DFT results

crystal	space group	case	theory	density of states within about 0.2 eV of the Fermi energy [states/eV per atom]
Mo2SiGe3	Amm2	-	RPBE	0.209
LiHg<sub>3</sub>Ga<sub>3</sub>Bi	P4mm	-	PBE	0.375
Li4Cu2GeSb	P-4m2	+2.4% biaxial strain in the (100) plane	PBEsol	0.210
PbHfNP	-	sheet, +3% biaxial strain in its plane	LDA	0.184